First-principles data

CH₃CH(CH₃)NCHCH₃(ads) → CH₃CH(CH₃)NCCH₃(ads) + H(ads) on NiSi(010) (Ni/Si termination, b < a < c)
functional: RPBE//rev-vdW-DF2
activation energy from the adsorbed reactant: 0.79 eV
transition-state level on the energy profile, with the gas-phase reactant as zero: -0.01 eV

reaction RhCl(CO)2* → RhCl(CO)* + CO* on Si-terminated MnP-type RhSi(011) (axes b < a < c) precovered with 3.8 N(CH3)2 per nm², 1.58 nm² surface supercell
functional: optB88-vdW//rev-vdW-DF2
remark: the same calculation in rev-vdW-DF2 missed its lab check on clean surfaces' barriers
activation energy from the adsorbed reactant: 0.97 eV
transition-state level on the energy profile, with the gas-phase reactant as zero: -2.37 eV
ΔEa,app (covered − clean), with gas-phase reference states: 0.68 eV

reaction Ru(dmpd)2* → Ru(dmpd)* + dmpd* on Ru(0001) precovered with 0.6 dmpd per nm², 1.59 nm² cell, dmpd: 2,4-dimethylpentadienyl
functional: optB88-vdW//rev-vdW-DF2
remark: the same calculation in rev-vdW-DF2 missed its lab check on clean surfaces' barriers; the path may rise further; only an estimate, as no saddle converged
activation energy from the adsorbed reactant: 1.07 eV

cleavage of hydrogen from surface-bound CH₂NH₂, with CHNH₂ and H both staying adsorbed, on Mo₅Si₃(110) terminated by silicon
functional: rev-vdW-DF2
remark: this method missed its lab check
activation energy from the adsorbed reactant: 0.87 eV

the reaction CCCHCHCO* → CCHCHCC* + O* on Ir(100)
functional: r²SCAN+rVV10//rev-vdW-DF2
remark: the same calculation in rev-vdW-DF2 missed its lab check
activation energy from the adsorbed reactant: 0.77 eV

SiH₂Cl₂(a) → SiH₂Cl(a) + Cl(a) on CoSi₂(110)-Co/Si
functional: RPBE//rev-vdW-DF2
remark: it probably has a faster way to split; the reactant is unbound in this method, so this means little
activation energy from the adsorbed reactant: 0.73 eV

reaction Ru(C6H6)(chd)* → Ru(cyclo[CCHCHCHCHCH])(chd)* + H* on Al-terminated RuAl(100) precovered with 16.1 H per nm², 1.61 nm² cell, chd: 1,3-cyclohexadiene
functional: RPBE//rev-vdW-DF2
remark: the barrier may be too high, as the path starts above the reactants' lowest state
activation energy from the adsorbed reactant: 1.27 eV

the reaction Mo(PhEt)2* → Mo(cyclo[C(CHCH3)CHCHCHCHCH])(PhEt)* + H* on Mo(110) precovered with 9.1 CO per nm², 1.75 nm² cell, PhEt: ethylbenzene
functional: RPBE//rev-vdW-DF2
remark: includes a transfer of charge that depends on the cell, and is probably overstated
activation energy from the adsorbed reactant: 3.44 eV